compound & space group & case & theory & remark & minimum distance from Sr to its nearest neighbors [Å] & strain component in the direction normal to (010) [%] \\
\hline
SrV2O6 & C2/m & +2.4% biaxial strain in the (010) plane & r2SCAN meta-GGA & doubtful: two programs disagree under PBEsol & 2.462 & -0.431 \\